Simulation summary

zinc-blende ZnS(110), with one H2S for each top Zn, a third of them split into SH and H, recoil ejection of Zn(SH) from the surface, kick along the outward normal to the group Zn(SH) as a whole, which has 3 Zn-S bonds to the surface and whose Zn lies 2.71 Å below the highest atom, 1.22 nm² cell at 0 K by r²SCAN → mean Zn–S anchoring bond length, pre-kick 2.36 Å, intragroup Zn-S bond length before the kick 2.29 Å, intragroup S-H bond length before the kick 1.35 Å, initial net Bader charge of the group 0.40 e, Bader charge on the kicked Zn atom before the kick 0.92 e, average Bader charge on the bonded S neighbours prior to recoil -0.79 e